At the DFT-r2SCAN level, cleavage along the (110) plane of ZrN in No. 225 (cut between atomic planes 1.62 Å apart, with Zr and N outermost on both sides) shows a surface broken bond density Db of 26.9 per nm² and an elastic stiffness C′_33 (x′_3 along the plane normal) of 459 GPa.